DFT results

Calculations on Lu2ZrN3 (P-3m1, No. 164) with HSE yield a calculated band gap of 0.00 eV.
With DD-r²SCANH, we obtain for rubidium magnesium trichloride (Pm-3m, No. 221) a calculated band gap of 7.90 eV.
With DFT-LDA, we obtain for NiSiGe (Pmn21) (on the lattice of PtSiGe) a calculated band gap of 0.00 eV.
Calculations on ZrSnSe4 (C2/m, No. 12) with r²SCAN-L yield a calculated band gap of 0.00 eV.
With PBEsol+SOC, we obtain for EuLiSF (P4/nmm, No. 129) a calculated band gap of 0.00 eV.
With SCAN0, we obtain for Cs2TlCl3 (Immm, No. 71) (+1.5% biaxial strain in (001), no Poisson relaxation) a calculated band gap of 5.95 eV.
Calculations on Sr3Sb2O8 (R-3m, No. 166) with HISS+SOC yield a calculated band gap of 5.69 eV.
Calculations on sodium tellurate(VI) (I4/mmm, No. 139) with DFT-LDA yield a calculated band gap of 1.23 eV.
Calculations on HfSn2PtS8 (C2/m, No. 12) ((100) plane strained biaxially by -3%) with HSE yield a calculated band gap of 1.49 eV.
With HSE, we obtain for MgTeSe4 (P2/c, No. 13) a calculated band gap of 0.00 eV.
Calculations on HfThBr8 (I-4m2, No. 119) (at the lattice parameters of HfThCl8) with CAM-B3LYP+SOC yield a calculated band gap of 6.22 eV.
With HSE, we obtain for SrPbBr4 (P2/m, No. 10) a calculated band gap of 4.05 eV.